DFT results

Ta-Mo compound TaMo2 (I4/mmm, no. 139) by PBEsol => v_t (polycrystal) 3.008 km s⁻¹, Θ_D (elastic) 397.1 K